Simulation summary

When Fe1 S1 [P6<sub>3</sub>/mmc, hexagonal] is calculated with HSE06 hybrid DFT, the bulk modulus B<sub>0</sub> is 139 GPa. Experiment gives Fe1 S1 (troilite, P-62c) a bulk modulus of 82 GPa (single crystal, 298 K, DAC XRD compression).
When Ge2 Zr1 [P6<sub>2</sub>22, hexagonal] is calculated with HSE06 hybrid DFT, the bulk modulus B<sub>0</sub> is 124 GPa.
When Au1 Cu4 Ru1 [Pmmm, orthorhombic] is calculated with PET-OMat-S (machine-learned potential), the bulk modulus B<sub>0</sub> is 154 GPa.
When Ag1 Co3 Sn3 [Cm, monoclinic] is calculated with PET-OMat-S (machine-learned potential), the bulk modulus B<sub>0</sub> is 97 GPa.